Compound, Space group, System, Method, Remark, Result
bond scission in adsorbed CH3CH2CH2CH yielding CH3CH2CH2C* + H* on the Si/Ti-terminated (131) plane of the C54 polymorph of TiSi2 (Miller indices for a < b < c), -, -, r²SCAN+rVV10//rev-vdW-DF2, not checked against measurements, ΔE_rxn (species adsorbed separately) 0.15 eV
Si(001)–SiO2 interface subjected to a biaxial compression of 1.5%, -, added O atom (bonded to 2 Si at 1.62 Å with an angle of 155°; 8.1 Å into the Si from the interface) at interstitial O (charge 0; 8.1 Å into the Si from the interface) in a stack, HSE06, one small model of the interface, q_IAO(O) in the ground state -0.92 e
the reaction CH3CH(CH2)CH3* → CH3C(CH2)CH3* + H* on Al-terminated θ-CuAl2(001) precovered with 2.7 (Cp) per nm², -, 1.83 nm² cell, rev-vdW-DF2, "this method missed its lab check on clean surfaces' barriers; the layer rearranges into a higher form than its reference, and a lower one may exist", "activation energy from the adsorbed reactant 1.21 eV; Ea,rev (from separately adsorbed products) 1.28 eV"
beta-Si3N4, "P6_3/m, no. 176", "magnesium-silicon pair (Mg_Si–Si_N), charge -1, C1 symmetry, atom: the defect's Mg, with 4 N as neighbours", r2SCAN, the structure may be metastable in r2SCAN, Einstein wavenumber ν̃_E in the stiffest direction with the remaining atoms held fixed 501 1/cm; Einstein-oscillator wavenumber ν̃_E for one atom vibrating along its second-stiffest axis in an otherwise rigid lattice 498 1/cm; Einstein wavenumber along the softest principal axis (all other atoms fixed) 248 1/cm